formula & system & functional & remark & total electron-impact ionization cross section at 70 eV [Å²] & total electron-impact ionization cross section at 100 eV [Å²] & total electron-impact ionization cross section at 200 eV [Å²] & total electron-impact ionization cross section at 500 eV [Å²] & total electron-impact ionization cross section at 1000 eV [Å²] \\
\hline
gaseous Ir(SiH3)(CO) & name: carbonyl(silyl)iridium & binary-encounter-Bethe (BEB) theory on G0W0 levels//ωB97X-D3(BJ) & not checked against measurements & 15.5 & 14.8 & 11.7 & 6.84 & 4.14 \\
gaseous MoCl(NH2) & name: amidochloromolybdenum & binary-encounter-Bethe (BEB) theory on G0W0 levels//ωB97X-D3(BJ) & not checked against measurements & 12.7 & 12.1 & 9.48 & 5.51 & 3.32 \\
gaseous AlI & name: aluminium monoiodide & binary-encounter-Bethe (BEB) theory on G0W0 levels//ωB97X-D3(BJ) & not checked against measurements & 9.34 & 8.29 & 5.79 & 3.08 & 1.79 \\
gaseous AlMe2(SMe) & name: (methanethiolato)dimethylaluminium & binary-encounter-Bethe (BEB) theory on G0W0 levels//ωB97X-D3(BJ) & not checked against measurements & 17.1 & 16.1 & 12.2 & 6.91 & 4.12 \\
gaseous TeBr & name: tellurium monobromide & binary-encounter-Bethe (BEB) theory on G0W0 levels//ωB97X-D3(BJ) & not checked against measurements & 9.85 & 8.94 & 6.42 & 3.49 & 2.05 \\
gaseous PMe2Ph & name: dimethyl(phenyl)phosphine & binary-encounter-Bethe (BEB) theory on G0W0 levels//ωB97X-D3(BJ) & not checked against measurements & 24.6 & 23.5 & 18.2 & 10.5 & 6.31 \\
gaseous BBr3(NHMe2) & name: tribromo(dimethylamine)boron & binary-encounter-Bethe (BEB) theory on Hartree-Fock orbitals with an ωB97M-V threshold & not checked against measurements & 21.3 & 20.2 & 15.5 & 8.85 & 5.30 \\
gaseous Co(CF3)(CO)4 & name: tetracarbonyl(trifluoromethyl)cobalt & binary-encounter-Bethe (BEB) theory on Hartree-Fock orbitals with an ωB97M-V threshold & not checked against measurements; its ionization threshold is unsure & 15.6 & 16.8 & 15.5 & 10.4 & 6.64 \\
gaseous CoF(NH2) & name: amidofluorocobalt & binary-encounter-Bethe (BEB) theory on G0W0 levels//ωB97X-D3(BJ) & not checked against measurements & 7.37 & 7.67 & 6.93 & 4.63 & 2.98 \\
gaseous MnBr(CO)3 & name: bromotricarbonylmanganese & binary-encounter-Bethe (BEB) theory on G0W0 levels//ωB97X-D3(BJ) & not checked against measurements & 15.8 & 16.1 & 13.8 & 8.64 & 5.38 \\
gaseous GaMe2(hmds) & name: (bis(trimethylsilyl)amido)dimethylgallium & binary-encounter-Bethe (BEB) theory on G0W0 levels//ωB97X-D3(BJ) & not checked against measurements & 38.2 & 36.7 & 28.8 & 16.8 & 10.2 \\
gaseous SnF(hmds) & name: (bis(trimethylsilyl)amido)fluorotin & binary-encounter-Bethe (BEB) theory on Hartree-Fock orbitals with an ωB97M-V threshold & not checked against measurements & 29.3 & 28.4 & 22.4 & 13.1 & 7.90 \\
gaseous S(OH)(OtBu) & name: (tert-butoxo)(hydroxo)sulfur & binary-encounter-Bethe (BEB) theory on G0W0 levels//ωB97X-D3(BJ) & not checked against measurements & 18.7 & 18.4 & 14.8 & 8.73 & 5.31 \\
gaseous GaCl2(NiPr2) & name: dichloro(diisopropylamido)gallium & binary-encounter-Bethe (BEB) theory on G0W0 levels//ωB97X-D3(BJ) & not checked against measurements & 28.8 & 28.0 & 22.3 & 13.3 & 8.12 \\
gaseous NbI5 & name: niobium pentaiodide & binary-encounter-Bethe (BEB) theory on G0W0 levels//ωB97X-D3(BJ) & not checked against measurements & 33.0 & 29.9 & 21.6 & 11.8 & 6.95 \\
gaseous Ni(CO)3(PF3) & name: tricarbonyl(trifluorophosphine)nickel & binary-encounter-Bethe (BEB) theory on G0W0 levels//ωB97X-D3(BJ) & not checked against measurements & 17.3 & 18.3 & 16.7 & 11.1 & 7.12 \\
gaseous Sn(hmds)(OH) & name: (bis(trimethylsilyl)amido)(hydroxo)tin & binary-encounter-Bethe (BEB) theory on G0W0 levels//ωB97X-D3(BJ) & not checked against measurements & 35.1 & 33.6 & 26.0 & 14.9 & 8.96 \\
gaseous MoFCl2 & name: dichlorofluoromolybdenum & binary-encounter-Bethe (BEB) theory on G0W0 levels//ωB97X-D3(BJ) & not checked against measurements & 12.7 & 12.5 & 10.0 & 5.99 & 3.65 \\
gaseous Ga(NCO)2 & name: bis(isocyanato)gallium & binary-encounter-Bethe (BEB) theory on G0W0 levels//ωB97X-D3(BJ) & not checked against measurements & 11.9 & 12.1 & 10.4 & 6.62 & 4.19 \\
gaseous CrCl & name: chromium monochloride & binary-encounter-Bethe (BEB) theory on G0W0 levels//ωB97X-D3(BJ) & not checked against measurements & 8.53 & 8.31 & 6.76 & 4.11 & 2.53 \\
gaseous FeBr & name: iron monobromide & binary-encounter-Bethe (BEB) theory on G0W0 levels//ωB97X-D3(BJ) & not checked against measurements; a ground state's spin is unsure & 8.44 & 8.03 & 6.35 & 3.85 & 2.38 \\
gaseous Ge(OAc)2 & name: bis(acetato)germanium & binary-encounter-Bethe (BEB) theory on G0W0 levels//ωB97X-D3(BJ) & not checked against measurements & 18.6 & 18.6 & 15.4 & 9.34 & 5.74 \\
gaseous GaCl2(Me-amd) & name: dichloro(N,N'-dimethylacetamidinato)gallium & binary-encounter-Bethe (BEB) theory on G0W0 levels//ωB97X-D3(BJ) & not checked against measurements & 24.3 & 23.7 & 19.1 & 11.4 & 7.05 \\
gaseous AlH2(iBu) & name: dihydrido(isobutyl)aluminium & binary-encounter-Bethe (BEB) theory on G0W0 levels//ωB97X-D3(BJ) & not checked against measurements & 16.0 & 15.2 & 11.7 & 6.66 & 3.99 \\
gaseous ZnHI & name: hydridoiodozinc & binary-encounter-Bethe (BEB) theory on G0W0 levels//ωB97X-D3(BJ) & not checked against measurements & 8.88 & 8.37 & 6.58 & 4.04 & 2.55 \\
gaseous InH3(PH3) & name: trihydrido(phosphine)indium & binary-encounter-Bethe (BEB) theory on G0W0 levels//ωB97X-D3(BJ) & not checked against measurements & 10.8 & 10.2 & 7.99 & 4.71 & 2.88 \\
gaseous MoCl4(NCMe)2 & name: bis(acetonitrile)tetrachloromolybdenum & binary-encounter-Bethe (BEB) theory on G0W0 levels//ωB97X-D3(BJ) & not checked against measurements & 35.3 & 33.7 & 26.1 & 15.1 & 9.07 \\
gaseous InMe2(OSiH3) & name: dimethyl(siloxo)indium & binary-encounter-Bethe (BEB) theory on G0W0 levels//ωB97X-D3(BJ) & not checked against measurements & 16.9 & 16.4 & 13.2 & 7.88 & 4.82 \\
gaseous GeH2F & name: fluorogermyl radical & binary-encounter-Bethe (BEB) theory on G0W0 levels//ωB97X-D3(BJ) & not checked against measurements & 5.20 & 5.11 & 4.15 & 2.49 & 1.53 \\
gaseous Sb(SiMe3) & name: (trimethylsilyl)antimony & binary-encounter-Bethe (BEB) theory on G0W0 levels//ωB97X-D3(BJ) & not checked against measurements & 18.7 & 17.4 & 12.9 & 7.23 & 4.30 \\
gaseous Sb(OEt)3 & name: triethoxoantimony & binary-encounter-Bethe (BEB) theory on G0W0 levels//ωB97X-D3(BJ) & not checked against measurements & 27.2 & 26.7 & 21.4 & 12.7 & 7.71 \\
gaseous AuO & name: gold monoxide & binary-encounter-Bethe (BEB) theory on G0W0 levels//ωB97X-D3(BJ) & not checked against measurements & 8.20 & 8.18 & 6.85 & 4.23 & 2.62 \\